{"formula": "MgNZr2", "sg": "R3m, #160", "xc": "r2SCAN", "volume [Å³/atom]": 18.2}
{"formula": "AlF6Fr2Tl", "sg": "Fm-3m, #225", "case": "substitutional Zn impurity at the Al site, 1-in-4 replacement", "xc": "DD-r2SCANH", "calculated widest gap near the Fermi level [eV]": 5.590, "largest spin moment on one atom [μB]": 0.112}
{"formula": "Ag3KNa2P2", "sg": "R-3m, #166", "case": "neutral H at an interstitial site, 32-atom supercell", "xc": "r2SCAN", "largest shift of a host atom [Å]": 0.277}
{"formula": "AlN", "case": "substitutional Na impurity at the Al site, 1-in-24 replacement", "xc": "LDA", "net spin moment of the cell [μB]": 2, "largest spin moment on one atom [μB]": 0.310}